With VASP (PBE), we obtain for Cu on Pd(100) at −2% strain, at 310 K and 0.001 ML/s a descent barrier of 0.490 eV, a log10 of the islands per cm² of 12.56, a seed left bare at 1 ML of 0.878 % and an atoms swapped into the seed of 0.0 %.

Calculations on Ag on Pd(100), at 270 K and 2 ML/s with VASP (PBE) yield a descent barrier of 0.469 eV, a log10 of the islands per cm² of 13.14, a seed left bare at 1 ML of 22.6 % and an atoms swapped into the seed of 0.0 %.

With VASP (PBE), we obtain for silver deposited at 0.1 monolayers per second on the (100) face of silver at 210 K and −2% strain a descent barrier of 0.560 eV, a log10 of the islands per cm² of 13.13, a seed left bare at 1 ML of 29.0 % and an atoms swapped into the seed of 0.0 %.